Simulation summary

Within GW (G0W0 from HSE06), orthorhombic ScSeF [Pmmn] is found to have a theoretical energy band gap of 2.92 eV.
Within hybrid DFT (HSE06), La2ZnPtO6 [R-3] is found to have a theoretical energy band gap of 3.51 eV.
C7H8N4S [P21] (-1% biaxial strain in the (001) plane) was studied in vdW-DF3-opt1, where its theoretical energy band gap equals 2.57 eV.
Within HSE06+D3(BJ), triclinic Pb4H6Cl10Si4 [P-1] (at 1.5 GPa) is found to have a theoretical energy band gap of 2.64 eV.
tetragonal LiAgB2S4 [I-4] (+1.12% shear, axes [110] and [001]) was studied in GLLB-SC, where its theoretical energy band gap equals 3.65 eV.
Within DFT-PBEsol, tetragonal Gd3S2F4 [I4/mmm] (-3% axial strain in the [001] direction) is found to have a theoretical energy band gap of 0.00 eV.
triclinic NaC9H7O7 [P-1] (under uniaxial strain of -1.5% in the [001] direction, other dimensions fixed) was studied in DFT (r2SCAN), where its theoretical energy band gap equals 3.52 eV.
monoclinic Na2PbHfSe4 [P2/m] was studied in DFT (r2SCAN), where its theoretical energy band gap equals 0.66 eV.
Within hybrid DFT (HSE06), trigonal ScTiPbN [P-3m1] is found to have a theoretical energy band gap of 0.00 eV.
tetragonal Y12AlSn3 [P4/mmm] (+2.25% shear, axes [110] and [001]) was studied in TM, where its theoretical energy band gap equals 0.00 eV.
Within TASK, tetragonal AgSb2PSe2 [I-4m2] (lattice parameters set to AgIn2PSe2 values) is found to have a theoretical energy band gap of 0.00 eV.
Within DFT (LDA), monoclinic ScSb3Se4TeS [Pm] (at 3 GPa) (remark: doubtful: the gap is so narrow that the bands may be crossed or inverted) is found to have a theoretical energy band gap of 0.05 eV.